First-principles data

Calculations on BaIrRhO6 (space group P312) (+0.5% uniaxial strain along [0001]) with HISS+SOC (remark: doubtful) yield a computed energy gap of 0.35 eV.

Calculations on Mg2NiCu (space group Fm-3m) with DFT-HSE06 yield a computed energy gap of 0.00 eV.